Task: estimate the r2SCAN result for a (11-20) slab of Cd2STe (R3m, no. 160) (thickness t = 8.7 Å).
Answer: ionization potential 5.8 eV

Q: What does r2SCAN+D3(BJ) give for a two-dimensional crystal of Re2SeTe3 (P-1, no. 2) (2-layer-thick film)?
A: The ionization potential is 4.9 eV.